1. (100)-oriented B1 Mg2 Pd6 surface in No. 225: DFT-r2SCAN surface formation energy 1.59 J/m^2